Calculated properties

1. RuTi (Pm-3m), dissolved Cu, rich limits set by the pure elements or spontaneous vacancies, ignoring other compounds: optB86b-vdW on r2SCAN geometries (remark: the same calculation in r2SCAN missed its lab check; this route is in doubt) equilibrium activation energy of diffusion by Ru vacancies, from its most stable site (Ru-rich) 7.96 eV, equilibrium activation energy of diffusion by Ru vacancies, from its most stable site (Ti-rich) 4.97 eV
2. gas-phase electron-impact dissociative ionization e + CF<sub>2</sub>I → CF<sub>2</sub>⁺ + I + 2e: ωB97M-V//ωB97X-D3(BJ) (remark: not checked against measurements) thermochemical threshold energy at 0 K 12.02 eV
3. Ni(tmeda) adsorbed on Al/Ni-terminated NiAl(110), tmeda: tetramethylethylenediamine: r2SCAN+rVV10//rev-vdW-DF2 (remark: the same calculation in rev-vdW-DF2 missed its lab check) formation energy (against Ni(s), CH4(g), NH3(g) and H2(g)) 5.38 eV
4. HBr-dosed m-HfO<sub>2</sub>(-111), initially clean, at an uptake of 10.7 HBr nm⁻², simulation cell with a 1.31 nm² cross-section parallel to the surface: r2SCAN+rVV10 (remark: a rebuilt layer, which a real surface needn't reach) mean Bader charge (added Br bonded to 1 Hf) -0.65 e, mean Br-Hf bond length (added Br bonded to 1 Hf) 2.761 Å
5. low-density amorphous InGaZnO<sub>4</sub> (5.53 g/cm³), Zn atom (bonded to 4 O; 2.96 Å from the defect) at interstitial H (charge +1; as a hydroxyl; nearest metals Zn at 2.5 Å, Ga at 2.7 Å, In at 2.8 Å, Zn at 2.9 Å and Zn at 3.0 Å): HSE06 on r2SCAN geometries (remark: such values missed their lab check; a learned potential made the glass) quadrupole coupling C_Q of ⁶⁷Zn -25.5 MHz
6. bare W(110), surface W atom (bonded to H and 10 W, and to Ge of the adsorbate; level with the adsorbate-free surface's top heavy atom; one of 3 alike) beside reacted GeH4 (split into GeH (on W) and 3 × H (on W)), coverage 0.88 per nm²: RPBE ΔSCF on r2SCAN+rVV10 geometries (remark: its lab check passed, but had no case like this; other products may be lower) core-level W 4f7/2 binding energy (from the Fermi level, calibrated to one measured line) 31.17 eV, core-level W 4f7/2 binding-energy shift (relative to the substrate's own line) -0.22 eV
7. t-phase (P42/nmc) Hf<sub>0.5</sub>Zr<sub>0.5</sub>O<sub>2</sub> with Y dopants on 6.25% of cation sites and both compensating (1.56%) and uncompensated (1.56%) vacancies on the O sublattice, stress-free, Hf<sub>15</sub>Zr<sub>15</sub>Y<sub>2</sub>O<sub>62</sub> SQS supercell, one configuration: HSE06 on r2SCAN+rVV10 geometries (remark: not checked against measurements) calculated band gap (counting any defect levels) 2.26 eV
8. isolated P⁰–Cr⁰ atom pair, lowest state found, impact parameter b = 0, vs. E<sub>cm</sub>: scalar-relativistic PBE0 (remark: not checked against measurements) distance of closest approach (at 1000 eV) 0.4537 Å, distance of closest approach (at 3000 eV) 0.2985 Å
9. reaction 5 MoO2Br2(g) + 8 SiCl4(g) + 21 H2(g) → Mo5Si3(s) + 5 SiBr2Cl2(g) + 22 HCl(g) + 10 H2O(g): CCSD(T) with measured sublimation enthalpies and rev-vdW-DF2's formation energy of the solid reaction enthalpy at 298 K 3.48 eV
10. germanium (Fd-3m, cubic), [210] tensile deformation with full transverse and shear relaxation: DFT (r2SCAN) transverse strain (perpendicular to the load and to [001], at 1% tensile strain) -0.1 %, transverse strain (perpendicular to the load and to [001], at 2.5% tensile strain) -0.3 %, transverse strain (perpendicular to the load and to [001], at 5% tensile strain) -0.4 %, transverse strain (perpendicular to the load and to [001], at 7.5% tensile strain) -0.6 %, transverse strain (perpendicular to the load and to [001], at 10% tensile strain) -0.7 %, transverse strain (perpendicular to the load and to [001], at 12.5% tensile strain) -0.7 %
11. polar orthorhombic (Pca21) ZrO<sub>2</sub> with Y on 6.25% of the cation sites and Ta on 6.25% of the cation sites, -2% biaxially strained (001) film, disorder represented by a single Zr<sub>28</sub>Y<sub>2</sub>Ta<sub>2</sub>O<sub>64</sub> SQS, concerted polarization flip via Pbcm as the oxygens pass between cations from one side of their plane to the other: DFT (PBEsol) (remark: not checked against measurements) switching barrier 119.9 meV per formula unit, energy of the reversed state relative to the start, with the dopants left in place -0.4 meV per formula unit, spontaneous polarization (half the charge switched along c) 65.3 μC/cm²
12. N<sub>2</sub>H<sub>4</sub>(ads) → NH<sub>2</sub>NH(ads) + H(ads) on Ir(111) at a NH precoverage of 3.9 nm⁻², 1.03 nm² of surface per periodic cell: RPBE//rev-vdW-DF2 (remark: the layer has a lower arrangement that the search missed; the search may have missed a lower arrangement of the layer; any barrier to entering the layer is left out) energy of the transition state relative to the gas-phase reactant 0.51 eV
13. isolated Li⁰–Au⁰ atom pair, state: lowest found, energy reference: free atoms: scalar-relativistic MP2 (remark: not checked against measurements) interaction energy (1.5 Å apart) 1.158 eV, interaction energy (1.6 Å apart) -0.438 eV, interaction energy (1.8 Å apart) -2.268 eV
14. Si(100)-(2×1), with one H on each dimer atom, etch step H2O2(g) → H2O (near the surface, with no covalent bond to it) + O (on the site's own Si and its neighbour Si), with the surface's Si-Si parted (the first reaction of H2O2 near the Si-O back bond of (*O)(*Si)(*SiH)SiH; O inserted in one of its back bonds), 1.18 nm² cell: rev-vdW-DF2//r2SCAN+rVV10 (remark: not checked against measurements) adsorption energy before reaction (negative if bound) -0.33 eV, reaction energy (from the separated reactants to the product) -5.46 eV
15. a-In–Ga–Zn–O with cation ratio In:Ga:Zn = 5:1:6, O atom (neighbours Zn at 2.12 Å (which has 4 O), In at 2.13 Å (5 O), In at 2.16 Å (5 O), Zn at 2.17 Å (5 O); 2.27 Å from the defect) at an O vacancy (charge +2; the missing O was bonded to 1 In and 3 Zn; nearest metals Zn at 2.0 Å, In at 2.3 Å, Zn at 2.4 Å, Zn at 2.5 Å and In at 3.6 Å), spectral broadening 1 eV, measured ZnO peak used as the energy calibration standard: r2SCAN with a full core hole (remark: such values missed their lab check; a learned potential made the glass) onset of the O K-edge absorption (where the cross-section reaches 0.25 Mb) 531.24 eV, centroid of the O K-edge absorption (over 528 to 548 eV) 538.14 eV, peak energy of the O K-edge absorption (1st of 5 peaks) 532.5 eV, peak energy of the O K-edge absorption (2nd of 5 peaks) 537.2 eV, peak energy of the O K-edge absorption (3rd of 5 peaks) 539.4 eV, peak energy of the O K-edge absorption (4th of 5 peaks) 543.5 eV
16. HCN* on Co/Si-terminated CoSi(100): RPBE//rev-vdW-DF2 (remark: the same calculation in rev-vdW-DF2 missed its lab check) adsorption energy (negative if bound) -0.67 eV, formation energy (against CH4(g), NH3(g) and H2(g)) 2.53 eV